{"compound": "AlF₃_ads → AlF₂_ads + F_ads on aluminum-terminated Ni₂Al₃(10-11)", "method": "rev-vdW-DF2", "remark": "this method missed its lab check", "activation barrier relative to the adsorbed reactant [eV]": 0.79, "ETS relative to the gas-phase reactant [eV]": -1.80}
{"compound": "OH-terminated m-ZrO₂(-111) (4.5 bridging OH nm⁻²)", "system": "surface Zr atom (bonded to 6 O, and to C of the adsorbate; 1.8 Å below the adsorbate-free surface's top heavy atom) beside intact adsorbed AlEt3, surface coverage 0.75 nm⁻²", "method": "PBEsol ΔSCF on r²SCAN+rVV10 geometries", "remark": "its lab check passed, but had no case like this; a bond of the surface opens; less sure, as electrons probably drifted into a level that the hole pulls down; less sure for a transition metal in a compound", "Zr 3d5/2 relative binding energy (substrate line set to zero) [eV]": 0.01}
{"compound": "reaction Hf(CH3)2Cp2* → Hf(CH3)2(Cp)* + (Cp)* on Hf/N-terminated HfN(100)", "method": "RPBE//rev-vdW-DF2", "remark": "this method puts whole depositions too far uphill; an adsorbed state has a lower form, perhaps behind a barrier", "ΔE_rxn (species adsorbed separately) [eV]": -0.77}
{"compound": "reaction CuCl* + Al* → AlCl* + Cu* on Al/Cu-terminated θ-CuAl2(101)", "method": "RPBE//rev-vdW-DF2", "reaction barrier referenced to the separately adsorbed reactants [eV]": 0.40}
{"compound": "amorphous Ga2O3", "system": "hydroxyl's O at interstitial H (charge -1; with two electrons trapped on metals)", "method": "HSE06 on r²SCAN geometries", "remark": "such values missed their lab check; a learned potential made the glass; some sites may ionize in a larger cell; most sites include a lasting rearrangement of the glass", "average absolute ¹⁷O quadrupole coupling constant C_Q for 34 sites [MHz]": 6.39, "34-site minimum of the magnitude of C_Q = eQV_zz/h for O-17 [MHz]": 3.87, "maximum absolute nuclear quadrupole coupling constant C_Q of oxygen-17 among 34 sites [MHz]": 8.07, "site-to-site variation in the absolute ¹⁷O quadrupole coupling constant C_Q (1σ, 34 sites) [MHz]": 1.14, "⟨abs(C_Q)⟩ of ¹⁷O over 29 sites bonded to 2 Ga [MHz]": 6.51, "⟨abs(C_Q)⟩ of ¹⁷O over 3 sites bonded to 3 Ga [MHz]": 4.93}
{"compound": "amorphous In-Ga-Zn oxide (In:Ga:Zn = 2:1:3)", "system": "Zn atom (bonded to 4 O; 3.64 Å from the defect) at an O vacancy (charge 0; the missing O was bonded to 2 In and 2 Zn; nearest metals In at 1.3 Å, Zn at 2.1 Å, In at 2.4 Å, Zn at 3.1 Å and Zn at 3.1 Å)", "method": "LAK on r²SCAN geometries", "remark": "such values missed their lab check; a learned potential made the glass; the sign means little, as η is near 1", "⁶⁷Zn quadrupolar coupling constant C_Q [MHz]": -15.1}
{"compound": "aqueous cleavage of the Si-H bond of Si(OH)-H on an edge of a ten-atom cage cut from silicon and capped with H, as on a (100) face (a cluster model of silicon) by water (helped by NH3)", "system": "associative pathway, 3 additional explicit waters, etchant concentration 1 mol/L", "method": "ωB97M-V/SMD//B3LYP-D4", "remark": "this method missed its lab check", "relative Gibbs energy of the pre-reactive complex (25 °C, separated reactants as zero) [kJ/mol]": 18.7, "relative Gibbs energy of TS1 (Si-O bond forming and H transfer, 25 °C, separated reactants taken as zero) [kJ/mol]": 48.3, "G(first intermediate, adduct) − G(separated reactants) at 25 °C [kJ/mol]": 39.0, "Gibbs free energy of the second intermediate (bond cleaved, new group on the central atom) relative to the separated reactants at 25 °C [kJ/mol]": 57.0, "free energy of the H-transfer transition state TS3 relative to the isolated reactants at 25 °C [kJ/mol]": 57.1, "Gibbs free energy of the product complex relative to the separated reactants at 25 °C [kJ/mol]": -60.1}
{"compound": "Si-site Zn near the a-SiO₂/a-InGaZnO₄ interface", "system": "z = 1.0 Å into a-SiO₂ (z = 0 at interface 1), bonding neighbors: 4 O", "method": "hybrid DFT (HSE06)", "remark": "one site in one model; not converged with the cell's size; this method missed its lab check", "effective correlation energy U (negative for negative-U behavior), charge state -1 [eV]": 0.57}
{"compound": "Y/Nb co-substituted Pca2₁ HfO₂ (Y on 6.25% of cation sites, Nb on 6.25% of cation sites)", "system": "(001) film, -2% biaxial strain, Hf₂₈Y₂Nb₂O₆₄ SQS cell, homogeneous polarization switching via the tetragonal phase", "method": "DFT (LDA)", "remark": "the same calculation in r2SCAN+rVV10 missed its lab check; real films switch at far lower fields", "intrinsic Ec from the steepest slope of the path (forward) [MV/cm]": 15.5, "intrinsic coercive field from max. dE/dP along the path, backward switching [MV/cm]": 16.5}
{"compound": "otherwise clean AlAs(110)", "system": "reaction Cl* + H* → HCl(g) (recombinative desorption) at two top atoms that face each other across a trough (Al-Cl and As-H), periodic cell with a 1.36 nm² cross section", "method": "HSE06-D3(BJ)//r²SCAN+rVV10", "remark": "not checked against measurements", "reaction energy ΔE with the products at infinite separation [eV]": 1.53}
{"compound": "low-cristobalite SiO₂(101) carrying 4.9 single silanol (≡Si–OH) sites per nm²", "system": "etch step (*O)3Si(CF3) + HCl(g) → (*O)3SiCl + CHF3(g) (HCl replacing CF3), periodic slab with a lateral area of 1.63 nm²", "method": "transition-state theory on HSE06-D3(BJ)//r²SCAN+rVV10", "remark": "r2SCAN+rVV10 missed its lab check on barriers", "base-10 logarithm of the first-order rate constant in s⁻¹ for reaction of the adsorbed reactant at 25 °C": -34.1, "base-10 logarithm of the first-order rate constant in s⁻¹ for reaction of the adsorbed reactant at 250 °C": -14.1, "base-10 logarithm of the first-order rate constant in s⁻¹ for reaction of the adsorbed reactant at 600 °C": -3.5}
{"compound": "an O vacancy near the interface of amorphous ZrO2 on amorphous Al2O3", "system": "5.2 Å into the amorphous Al2O3 from interface 1, at a site bonded to 3 Al", "method": "hybrid DFT (HSE06)", "remark": "one site in one model; shallow levels aren't counted; a nearby site is lower; a lower state of another sort isn't counted; a lower structure may be missing", "q(EF = E_VBM), a-ZrO₂ [e]": 2, "charge state of lowest formation energy at the conduction band minimum of amorphous ZrO₂ [e]": 0.00}
{"compound": "monoclinic HfO2", "space_group": "P21/c", "system": "Br on O's site, charge +2, spin 1/2, on the O site with 3 Hf at a mean 2.08 Å, about C1 symmetry, nucleus: O with 3 Hf at 2.12 to 2.30 Å and 1 Br at 2.34 Å, with the most spin", "method": "DD-PBE0 on HSE06 geometries", "remark": "this charge is never the stable one", "¹⁷O hyperfine coupling (Axx + Ayy + Azz)/3 [MHz]": -49.4, "electron–nuclear dipolar coupling constant T for ¹⁷O (A∥ = A_iso + 2T) [MHz]": -90.7, "¹⁷O quadrupole coupling constant [MHz]": -8.87, "spin density integrated over the atom's Voronoi cell [electrons]": 0.557}
{"compound": "bare rutile TiO2(110)", "system": "ordered monolayer of the alcohol C4H10O (R-OH → RO* + H*, R = butyl, H* on a surface anion), 3.49 molecules per nm², 2 per cell", "method": "r²SCAN+rVV10 on rev-vdW-DF2 geometries", "remark": "not checked against measurements; sensitive to the slab's thickness; protons moved, so the layer isn't quite the equation's product", "monolayer formation energy per molecule from the uncoated substrate and the vapor (negative values favorable) [eV]": -1.64}
{"compound": "aqueous cleavage of the Si-Si bond of SiF-Si at a corner of a ten-atom cage cut from silicon and capped with H, as on a (111) face (a cluster model of silicon) by water (helped by H3PO4)", "system": "associative pathway, 3 additional explicit waters, etchant concentration 1 mol/L", "method": "PBE0-D3(BJ)/SMD//B3LYP-D4", "remark": "this method missed its lab check", "activation free energy at 25 °C (largest rise from the reactants or any earlier minimum) [kJ/mol]": 106.1, "log10 of the per-bond transition state theory rate in s⁻¹ at 25 °C in 1 M etchant": -5.8}
{"compound": "amorphous mixed oxide of indium, gallium and zinc in the atomic proportions 5:1:6", "system": "H atom (neighbours Zn at 1.66 Å (which has 3 O), Zn at 1.74 Å (3 O); nearest O at 2.64 and 2.93 Å) at an O vacancy holding two H (charge +2; as one H on metal and a hydroxyl; the missing O was bonded to 1 In and 2 Zn; nearest metals Zn at 1.9 Å, Zn at 2.0 Å, In at 2.2 Å, Zn at 2.7 Å and Zn at 3.1 Å)", "method": "LAK on r²SCAN geometries", "remark": "such values missed their lab check, which had only other elements; a learned potential made the glass", "C_Q(²H) [MHz]": 0.069, "EFG tensor asymmetry": 0.31}